DFT results

DFT-HSE06 run on orthorhombic titanium nickel arsenide TiNiAs₂ (Pnma) finished: theoretical band gap = 0.0 eV